Computed values

[r2SCAN] strontium copper oxide (Sr2CuO4) in I4/mmm: T_c assuming an effective Coulomb repulsion μ* of 0.10 = 0.00 K, T_c assuming an effective Coulomb repulsion μ* of 0.16 = 0.00 K
[r2SCAN] Na-Au-In compound Na3AuIn2 in Fd-3m: T_c assuming an effective Coulomb repulsion μ* of 0.10 = 1.1 K, T_c assuming an effective Coulomb repulsion μ* of 0.16 = 0.31 K
[r2SCAN] Ti-V-Rh compound Ti4VRh3 in I4/mmm: T_c assuming an effective Coulomb repulsion μ* of 0.10 = 0.00 K, T_c assuming an effective Coulomb repulsion μ* of 0.16 = 0.00 K
[PBEsol with spin–orbit coupling] tetragonal tungsten disilicide in I4/mmm: T_c assuming an effective Coulomb repulsion μ* of 0.10 = 0.00 K, T_c assuming an effective Coulomb repulsion μ* of 0.16 = 0.00 K
[r2SCAN] scandium zirconium nitride (ScZrN) in P-6m2: T_c assuming an effective Coulomb repulsion μ* of 0.10 = 0.10 K, T_c assuming an effective Coulomb repulsion μ* of 0.16 = 0.00 K
[r2SCAN] YTaB4 in P6/mmm: T_c assuming an effective Coulomb repulsion μ* of 0.10 = 0.00 K, T_c assuming an effective Coulomb repulsion μ* of 0.16 = 0.00 K
[PBEsol with spin–orbit coupling] W2C in P-31m: T_c assuming an effective Coulomb repulsion μ* of 0.10 = 12 K, T_c assuming an effective Coulomb repulsion μ* of 0.16 = 7.9 K
[r2SCAN] Sr-Ir-In compound SrIr2In2 in I4/mmm: T_c assuming an effective Coulomb repulsion μ* of 0.10 = 0.00 K, T_c assuming an effective Coulomb repulsion μ* of 0.16 = 0.00 K
[r2SCAN] Sc3Cu3GeSi2 in P-62m: T_c assuming an effective Coulomb repulsion μ* of 0.10 = 0.00 K, T_c assuming an effective Coulomb repulsion μ* of 0.16 = 0.00 K
[PBEsol with spin–orbit coupling] hafnium zirconium boride (HfZr2B6) in P6/mmm: T_c assuming an effective Coulomb repulsion μ* of 0.10 = 0.00 K, T_c assuming an effective Coulomb repulsion μ* of 0.16 = 0.00 K
[r2SCAN] molybdenum cobalt boride (MoCo2B4) in Immm: T_c assuming an effective Coulomb repulsion μ* of 0.10 = 0.00 K, T_c assuming an effective Coulomb repulsion μ* of 0.16 = 0.00 K
[r2SCAN] barium niobium oxide (Ba3Nb2O7) in I4/mmm: T_c assuming an effective Coulomb repulsion μ* of 0.10 = 0.00 K, T_c assuming an effective Coulomb repulsion μ* of 0.16 = 0.00 K
[PBEsol with spin–orbit coupling] La3Mg3Pt2Cu in P-62m: T_c assuming an effective Coulomb repulsion μ* of 0.10 = 1.2 K, T_c assuming an effective Coulomb repulsion μ* of 0.16 = 0.33 K
[r2SCAN] yttrium cobalt germanide (YCoGe2) in Cmcm: T_c assuming an effective Coulomb repulsion μ* of 0.10 = 0.69 K, T_c assuming an effective Coulomb repulsion μ* of 0.16 = 0.00 K
[r2SCAN] vanadium boride (V3B4) in Immm: T_c assuming an effective Coulomb repulsion μ* of 0.10 = 0.00 K, T_c assuming an effective Coulomb repulsion μ* of 0.16 = 0.00 K
[r2SCAN] ullmannite-type PdSbTe: T_c assuming an effective Coulomb repulsion μ* of 0.10 = 0.15 K, T_c assuming an effective Coulomb repulsion μ* of 0.16 = 0.00 K
[r2SCAN] scandium rhodium zinc boride (Sc2Rh5ZnB2) in P4/mbm: T_c assuming an effective Coulomb repulsion μ* of 0.10 = 0.20 K, T_c assuming an effective Coulomb repulsion μ* of 0.16 = 0.00 K
[r2SCAN] rock-salt yttrium monoselenide in Fm-3m: T_c assuming an effective Coulomb repulsion μ* of 0.10 = 7.5 K, T_c assuming an effective Coulomb repulsion μ* of 0.16 = 5.0 K
[r2SCAN] silver titanium sulfide (AgTi3S6) in P-31c: T_c assuming an effective Coulomb repulsion μ* of 0.10 = 0.17 K, T_c assuming an effective Coulomb repulsion μ* of 0.16 = 0.00 K
[PBEsol with spin–orbit coupling] BaAu5 in P6/mmm: T_c assuming an effective Coulomb repulsion μ* of 0.10 = 0.71 K, T_c assuming an effective Coulomb repulsion μ* of 0.16 = 0.17 K
[r2SCAN] Cu-Ag compound Cu7Ag in Pmmm: T_c assuming an effective Coulomb repulsion μ* of 0.10 = 0.00 K, T_c assuming an effective Coulomb repulsion μ* of 0.16 = 0.00 K
[r2SCAN] Pt2Sn3 in P63/mmc: T_c assuming an effective Coulomb repulsion μ* of 0.10 = 0.46 K, T_c assuming an effective Coulomb repulsion μ* of 0.16 = 0.00 K
[r2SCAN] lanthanum yttrium oxide (La2YO3) in P-3m1: T_c assuming an effective Coulomb repulsion μ* of 0.10 = 12 K, T_c assuming an effective Coulomb repulsion μ* of 0.16 = 8.0 K
[r2SCAN] Sc2SiTe in R-3m: T_c assuming an effective Coulomb repulsion μ* of 0.10 = 0.00 K, T_c assuming an effective Coulomb repulsion μ* of 0.16 = 0.00 K